HSE06@PBE run on MoSeTe, sheet, +2.4% uniaxial strain in its plane, at right angles to a shortest lattice vector, other dimensions held finished: ionisation energy = 5.14 eV
revPBE+D3(BJ) run on Sn3ZnO4, freestanding sheet, in-plane strain: +4.5%, biaxial (remark: doubtful) finished: ionisation energy = 5.02 eV